Calculated properties

compound & case & functional & remark & electron affinity (from the bulk band edge, mean of both faces) [eV] \\
\hline
free-standing (010) slab of polar orthorhombic (Pca21) Hf0.5Zr0.5O2 with 6 cation layers & polar along c, Hf and Zr ordered in alternate layers, after adsorption of 2 H2O on each face of the 27 Å² cell & HSE06 on r2SCAN+rVV10 geometries & not checked against measurements; sensitive to the arrangement of H; the k-mesh can miss a band edge & 2.30 \\
free-standing (010) slab of polar orthorhombic (Pca21) HfO2 with 6 cation layers & polar axis ∥ c, double-sided NH3 adsorption at 2 per 26 Å² per face & HSE06 on r2SCAN+rVV10 geometries & not checked against measurements; sensitive to the arrangement of H; the k-mesh can miss a band edge & -0.99 \\